{"formula": "bixbyite In₂O₃", "sg": "Ia3̄", "case": "pair made of a substitutional molybdenum impurity at the indium site and a substitutional nitrogen impurity at the oxygen site (MoIn–NO), charge +1, spin 1/2, on the In site with 6 O at a mean 2.19 Å, about C1 symmetry, nucleus: In with 6 O at 2.12 to 2.24 Å, 3.95 Å from the atom with the most spin", "xc": "hybrid DFT (HSE06)", "e²Qq/h of ¹¹⁵In [MHz]": -123, "EFG asymmetry parameter η": 0.39, "atomic spin population (Voronoi partitioning) [electrons]": 0.003, "Ns↑ − Ns↓ in the atom's PAW sphere [electrons]": 0.002, "p contribution to the site's PAW-sphere spin magnetisation [electrons]": 0.001}